Simulation summary

At the r²SCAN level, Mg<sub>2</sub>Hg<sub>2</sub>CdS<sub>4</sub>Se (space group Imm2, #44) shows a mean distance from Hg to its 6 nearest neighbours of 2.759 Å.
At the r²SCAN level, Cd2HgMg2S4Se (space group Imm2) shows a mean distance from Hg to its 6 nearest neighbours of 2.791 Å.